formula  space group  case  theory  remark  result  experimental value
ZnBeS2  P-4m2, No. 115  -  HSE06  -  computed smallest valence-to-conduction band separation at the same k-point 3.94 eV; density 3.38 g/cc; energy relative to the most stable decomposition products 42 meV per atom  -
BaCdGeS4  Fdd2, No. 43  -  r2SCAN+rVV10  -  hydrostatic piezoelectric charge coefficient 2.7 pC/N; lowest eigenvalue of the piezoelectric strain tensor d_3jk (field along polar axis 3) -1.3 pC/N; maximum shear-mode piezoelectric charge coefficient 10.4 pC/N; largest squared coupling factor of the thickness-shear mode 2.4 %  -
(01-12)-oriented Na4Tl4Al6Si6O24BrF surface  R3, No. 146  -  r²SCAN  perhaps lowered by a distortion  γ_surf 1.06 J/m²  -
(112)-oriented Mg4AuGaSi surface  P4/mmm, No. 123  -  r²SCAN  -  work function Φ 4.04 eV  -
AgBe2AlO4  R-3m, No. 166  -  r²SCAN  -  modulus of rigidity (G) 92 GPa; E 238 GPa  -
CaGa2O4  Pnma  -  PBEsol  -  formation energy from the elements -2.28 eV/atom  -
NiAs-type beryllium telluride  -  -  r2SCAN+rVV10  -  B_0 71 GPa  BeTe (F-43m): bulk modulus 66.8 GPa
K2In2BiAs  P4/nmm  -  r2SCAN+rVV10  -  modulus of rigidity (G) 5 GPa; E 14 GPa  -
MgCd(CN2)2  R-3m  wavelength: 248, thickness: 2000, diameter: 50, bias: 3, gap: HSE06, bands: semilocal  a photodiode's simulation (drift-diffusion, with HSE06's gap and AMSET on r2SCAN's bands)  -  bandwidth (BW) as a photodiode 0.71 GHz; QE at 248 nm 54 %; bandwidth × quantum efficiency 0.38 GHz; saturation photocurrent per unit area 178.8 A/cm²  -
Zn4Sb7AsO16  Pm  -  r2SCAN+rVV10  -  modulus of rigidity (G) 19 GPa; E 52 GPa  -
Al2SbTe  P4/mmm  -  r²SCAN  -  formation energy from the elements -0.13 eV/atom  -
(211)-oriented PbTe3 surface  P4/mmm, No. 123  -  r2SCAN+rVV10  -  γ_surf 0.34 J/m²  -
Pd2Hg  P-3m1  -  optB86b-vdW  -  magnetic moment per atom 0.00 μB per atom  -
Ca2CuWO6  P-1  temperature: 300  Boltzmann equation in r2SCAN+U  -  average frequency-normalised phonon broadening at room temperature at the r2SCAN+U level 2.9 %; κ_C/(κ_P + κ_C) at room temperature (r2SCAN+U phonon BTE) 16.56 %  -
Pb8S11  C2, No. 5  temperature: 300, bands: hse06, carriers: holes, doping: 19  perturbation theory (r2SCAN)  -  clamped-ion permittivity ε_∞ used for AMSET transport calculations 11.6  -
Ba2MgNbO6  Fm-3m, No. 225  -  r²SCAN  -  B_0 126 GPa  -